Simulation summary

When the gas-phase ion-pair formation e⁻ + SnH(OMe) → SnH⁺ + OCH3⁻ + e⁻ is calculated with r2SCAN-D4//ωB97X-D3(BJ) (remark: not checked against measurements), the thermochemical threshold energy at 0 K is 9.21 eV.